At the PBEsol level, NbTa2VC2 in Pm shows a heat of formation of -0.57 eV per atom.
According to SCAN+rVV10, rhombohedral C₄Sn₃Ti in R3m, #160 has a heat of formation of 0.54 eV per atom.
According to PBEsol, RbZn4P3 in R-3m has a heat of formation of -0.28 eV per atom.
At the SCAN level, tetragonal GaSi₃W₂ in P4mm, #99 shows a heat of formation of -0.15 eV per atom.